First-principles data

- cubic barium lithium hydride (space group Pm-3m): DFT (r2SCAN) calculated E<sub>gap</sub> 2.9 eV
- trigonal Bi(IO<sub>3</sub>)<sub>2</sub>Cl (space group P3): DFT (r2SCAN) maximum phonon frequency ω<sub>max</sub> at the Gamma point (no NAC) 779 cm⁻¹, wavenumber of the most intense Raman band in the 700–1400 cm⁻¹ region 764 cm⁻¹, Raman scattering efficiency of the strongest peak in the 700–1400 cm⁻¹ range 1122.5 10⁻⁹ per cm and steradian, Raman efficiency summed over all non-longitudinal modes between 700 and 1400 cm⁻¹ 1351.0 10⁻⁹ per cm and steradian, area of the dominant Raman band in the 700–1400 cm⁻¹ window normalised to the whole-spectrum area 23 %
- cubic PaRuSn (space group F-43m): DFT (r2SCAN) volume 23 Å3/atom
- rhombohedral Hf<sub>2</sub>Ta<sub>3</sub>Re (space group R-3m): r2SCAN+rVV10 ΔH<sub>f</sub> -0.2 eV/atom
- tetragonal caesium tetrachlorogallate (space group I4<sub>1</sub>/a), gap: G0W0: the Bethe-Salpeter equation (on r2SCAN's bands) BSE binding energy of the lowest singlet exciton 1.869 eV, splitting between the lowest singlet and the lowest bright exciton 396 meV, energy of the first non-dark singlet exciton relative to the lowest singlet 21 meV, total oscillator strength of the first bright excitonic transition 1.71 per nm³, oscillator strength of the first bright exciton along its strongest polarization direction 2.6 per nm³, singlet–triplet exchange splitting of the lowest exciton 360.2 meV
- CaThAs2 (space group R-3m): HSE06 with spin-orbit coupling calculated E<sub>gap</sub> 0.6 eV
- monoclinic W<sub>2</sub>O<sub>3</sub>Br<sub>4</sub> (space group C2/m): hybrid DFT (HSE06) calculated E<sub>gap</sub> 0.0 eV
- Th2O2NF (space group P-4m2): hybrid DFT (HSE06) ΔH<sub>f</sub> -3.5 eV/atom
- monoclinic AcGeTe<sub>6</sub> (space group Cm): r2SCAN+D4 crystal density 6.78 g/cc, energy relative to the most stable decomposition products 93 meV per atom, electronic DOS g(E<sub>F</sub>) 0.31 per eV per atom
- monoclinic NaTlO (space group C2/m): r2SCAN+rVV10 calculated E<sub>gap</sub> 0.9 eV
- Li2MgSnTe4 (space group I-42m): G0W0 from r2SCAN (with r2SCAN's spin-orbit coupling added) calculated E<sub>g</sub>^dir (G0W0+SOC) 2.14 eV, calculated direct QP gap minus fundamental QP gap (G_0W_0, SOC included) 0.04 eV
- CeGeO4 (space group I41/amd): DFT (r2SCAN) crystal density 5.64 g/cc, energy relative to the most stable decomposition products 38 meV per atom, cohesive energy 5.93 eV/atom